Computed values

formula & symmetry & functional & volume [Å³/atom] \\
\hline
S2 Se2 Th1 Zr1 & P2/m & r²SCAN+rVV10 & 28.1 \\
Ag2 Ba2 Te5 W1 & P$\bar{1}$ & r2SCAN meta-GGA & 31.9 \\
Bi1 Hf1 O5 Y1 & P2$_{1}$/c & r²SCAN+rVV10 & 14.1 \\
Mn4 Os1 Pd3 & I4mm & r2SCAN meta-GGA & 14.4 \\
K3Ti3N5 & Cmc21 & HSE06 hybrid DFT & 15.8 \\
TiSn2As4 & I4/mmm & r²SCAN+rVV10 & 22.5 \\
B1 Co2 Ir1 & Pnma & r2SCAN meta-GGA & 10.3 \\
Au1 F7 Ru1 & P2$_{1}$/c & HSE06+D3 & 15.0 \\